With PBE0-D3(BJ)/SMD//B3LYP-D4 with 12 explicit outer waters, we obtain for the aqueous equilibrium [TaO(OH)3(H2O)2] + Br⁻ + H⁺ ⇌ [TaBr(OH)4(H2O)] + H2O (remark: not checked against measurements, and ωB97M-V/SMD's mean absolute error on binding constants is 1.8 log units) a log10 of the equilibrium constant at 25 °C of -4.0.